DFT results

crystal & symmetry & system & theory & remark & formation enthalpy [eV] \\
\hline
Hf$_3$ScTe$_8$ & C2/m & neutral N at an interstitial site, 24-atom supercell, referenced to the pure elements & PET-OMat-S (machine-learned potential) & doubtful: it includes the strain energy of another functional's geometry & 0.1 \\
W3MoS5Te3 & Pm & neutral Te vacancy (site 2 of 3), 24-atom cell, from the pure elements & r²SCAN & doubtful: it includes the strain energy of another functional's geometry & 1.9 \\
VCu$_3$S$_2$Te$_2$ & Cmm2 & neutral vanadium on the Te site, 32-atom supercell, referenced to the pure elements & GGA-PBEsol & - & 4.7 \\
Ni$_8$Pt$_3$Fe & P2/m & neutral Ni-site vacancy (site 1 of 5), 24-atom supercell, referenced to the pure elements & HSE & doubtful: it includes the strain energy of another functional's geometry & 1.6 \\
MoW$_4$O$_{12}$ & I4/mmm & neutral W-site vacancy, 34-atom supercell, referenced to the pure elements & GGA-PBEsol & doubtful & -2.5 \\
SrLaIn & P63/mmc & neutral La-on-In antisite, 36-atom cell, from the pure elements & N12 & doubtful: it includes the strain energy of another functional's geometry & 2.7 \\
Ta$_2$FeBa$_3$O$_9$ & P$\bar{3}$m1 & neutral Ba-site vacancy (site 1 of 2), 30-atom supercell, referenced to the pure elements & GGA-PBEsol & - & 5.2 \\
Ti4Nb3Pd & Pmmm & neutral Nb vacancy (14-fold site), 32-atom cell, from the pure elements & r2SCAN+SOC & doubtful: it includes the strain energy of another functional's geometry & 2.2 \\
PtHfSr$_2$O$_6$ & C2/m & neutral native O interstitial, 30-atom supercell, referenced to the pure elements & r2SCAN+D3(BJ)-ATM & doubtful: it includes the strain energy of another functional's geometry & 1.5 \\
GaIn$_6$P$_4$As$_3$ & Cm & neutral As-site vacancy (site 1 of 3), 28-atom supercell, referenced to the pure elements & PET-OMat-S (machine-learned potential) & - & 2.3 \\
NiCa$_6$As$_2$ & P$\bar{6}$2m & neutral Ni on the As site, 27-atom supercell, referenced to the pure elements & r²SCAN & - & 3.7 \\
Pb8S7Se & Cmmm & neutral Pb-on-S antisite (site 1 of 3), 32-atom cell, from the pure elements & GGA-PBEsol & - & 3.1 \\
AgCa$_2$LiCl$_6$ & R3 & neutral Ca-site vacancy (site 2 of 2), 30-atom supercell, referenced to the pure elements & GGA-PBEsol & - & 7.8 \\
Bi$_2$Sb$_2$Se$_3$Te$_3$ & C2/m & neutral F at an interstitial site, 30-atom supercell, referenced to the pure elements & r2SCAN+D3(BJ)-ATM & doubtful & -2.1 \\
ZnCd$_4$SeTe$_4$ & I$\bar{4}$m2 & neutral Te on the Cd site (next to 2 Se and 2 Te), 30-atom supercell, referenced to the pure elements & MS-B86bl & doubtful: it includes the strain energy of another functional's geometry & 2.7 \\
SnGe$_{11}$ & C222 & neutral Ge-site vacancy (site 5 of 5), 24-atom simulation cell, Sn-rich chemical potentials & DFT-LDA & - & 2.4 \\
CuInS2 & R3m & neutral Cu-on-In antisite, 28-atom cell, from the pure elements & r²SCAN & - & 0.2 \\
SnTi$_2$Ba$_3$O$_9$ & P$\bar{3}$m1 & neutral O-site vacancy (next to 2 Ti), 30-atom supercell, referenced to the pure elements & r²SCAN & - & 6.2 \\
ZnHg$_2$Cd$_5$S$_8$ & P1 & neutral Hg on the Cd site (site 4 of 5), 32-atom supercell, referenced to the pure elements & PET-MAD-S 1.6 (machine-learned potential) & - & 1.2 \\
Sc$_6$Si$_2$Te$_3$Se & P$\bar{1}$ & neutral Sc on the Si site, 36-atom supercell, referenced to the pure elements & HSE & doubtful: it includes the strain energy of another functional's geometry & 4.1 \\
Mo$_4$S$_2$Se$_5$Te & Pm & neutral Te on the Mo site (next to 2 S, 3 Se and 1 Te), 24-atom supercell, referenced to the pure elements & PET-OMat-S+D3(BJ) (machine-learned potential) & - & 4.9 \\
SnZn$_4$La$_2$Ge$_3$ & P$\bar{4}$m2 & neutral Zn-site vacancy (site 3 of 3), 30-atom supercell, referenced to the pure elements & HSE & doubtful: it includes the strain energy of another functional's geometry & -0.7 \\
AlGaIn₆N₈ & Cm & neutral vacancy on the In sublattice (site 2 of 6), 32-atom host supercell, chemical potentials taken from the elemental phases & r²SCAN & - & 6.1 \\
Pt$_3$ZrMg$_2$ & P$\bar{3}$m1 & neutral Zr on the Pt site (next to 4 Mg and 4 Zr), 36-atom supercell, referenced to the pure elements & OFR2 & doubtful: it includes the strain energy of another functional's geometry & 2.6 \\
Mo$_2$N$_3$ & Cm & neutral native N interstitial, 30-atom simulation cell, N-rich chemical potentials & r²SCAN & - & 3.7 \\
cadmium stannate (Cd$_2$SnO$_4$) & C2/m & neutral Cd on the Sn site, 28-atom supercell, referenced to the pure elements & GGA-PBEsol & - & 4.8 \\
La$_2$O & P4/mmm & neutral La-site vacancy (14-fold site), 24-atom simulation cell, La-rich chemical potentials & r²SCAN & - & 1.8 \\
Ti4SnTe8 & I-4m2 & neutral Te-on-Ti antisite, 26-atom cell, from the pure elements & HSE & doubtful: it includes the strain energy of another functional's geometry & 3.2 \\
ZnCd$_3$SSe$_3$ & Pm & neutral Zn on the Cd site (site 3 of 3), 32-atom supercell, referenced to the pure elements & r²SCAN & - & 0.0 \\
Sr3AlO4H & I4/mcm & neutral Al vacancy, 36-atom cell, from the pure elements & HSE & doubtful: it includes the strain energy of another functional's geometry & 12.1 \\
Cu$_3$Ag$_2$ & P4$_2$/m & neutral Ag-site vacancy, 30-atom simulation cell, Ag-rich chemical potentials & MACE-MPA-0 (machine-learned potential) & - & 0.9 \\
beryllium diphosphide (BeP$_2$) & P2$_1$/c & neutral H at an interstitial site, 24-atom simulation cell, Be-rich chemical potentials & HSE & - & 2.0 \\